Simulation summary

With optPBE-vdW, we obtain for Al2 La1 Pd2 [P4/nmm] (biaxial ε_∥ = +1%, (001) plane) a density of states within about 0.2 eV of the Fermi level of 0.680 states/eV per atom, an energy relative to the unstrained cell of 0.549 meV/atom and a mean in-plane stress, positive in tension of 0.697 GPa.

With PBEsol, we obtain for Cs1 K2 Pt2 Rb1 Te4 [C2] (+1% biaxial strain in (010), no Poisson relaxation) a calculated band gap of 0.9 eV.

Calculations on Hg2MgSTe2 [I-4m2] (-0.5% biaxial strain in the (110) plane) with B3PW91 yield a calculated smallest direct gap of 1.261 eV.

With PBEsol, we obtain for MgZnSSe [R3m] (+1% biaxial strain in the (10-10) plane) (remark: without LO-TO splitting) a highest zone-center phonon of 342 cm-1.

Calculations on Pb3 S5 Zn2 [I4̄m2] with LAK yield a volume of 29 Å³/atom.

With HISS, we obtain for Ag1 Br1 O1 Pb1 [P4/nmm] a calculated band gap of 1.6 eV.

With r²SCAN, we obtain for L12 Ni3Sn [Pm-3m] (+2.4% uniaxial strain along [001]) (remark: doubtful: the average over energy may be far from the value at the Fermi level itself, and can even change the other way) a density of states within about 0.2 eV of the Fermi level of 0.670 states/eV per atom.

Calculations on As2 Hf3 Sb2 Zr1 [P3̄m1] (biaxial ε_∥ = -1.5%, (101̄0) plane) with PBEsol yield an energy relative to the unstrained cell of 5.409 meV/atom and a mean in-plane stress, positive in tension of -2.703 GPa.

Calculations on C₂H₇N₃O₂ [P1̄] (pressure: 3 GPa) with HISS yield a calculated smallest direct gap of 5.525 eV.

With HSE06, we obtain for Al1 Pd1 Ti1 [P6₃/mmc] a volume of 15 Å³/atom.

With r2SCAN+D3(BJ)-ATM, we obtain for Au3 Ba8 Cu3 Zn2 [P1] a density of states within about 0.4 eV of the Fermi level of 0.756 states/eV per atom.

With r2SCAN+D3(BJ), we obtain for Al2Se3S2 [Cm] a calculated band gap of 1.5 eV.